Computed values

When Ca4TeSIBr (No. 10) is calculated with r2SCAN meta-GGA, the density of states within about 0.4 eV of the Fermi level is 0.463 states/eV per atom, the highest zone-centre vibration of the computed cell is 261.7 cm⁻¹ and the energy of mixing from Ca4TeSI2 and Ca4TeSBr2 in the P2/m structure is 19.28 meV/atom.

We ran DFT (PBEsol) on SrPdAl3 (I4mm) (+2.25% shear strain between [001] and [110]) and found that its calculated band gap is 0.00 eV.

We ran DFT-LDA on BaMg2AsBi (No. 156) and found that its calculated band gap is 0.43 eV.

When InAl2GaAsBi3 (No. 6) (under 3 GPa pressure) is calculated with HSE06 hybrid DFT, the volume is 29.3 Å³/atom.